Simulation summary

[PET-OMat-S (machine-learned potential)] tetragonal NbRh (P4/mmm, #123), (110) facet, 6.0 Å film: E_surf = 2.3 J/m2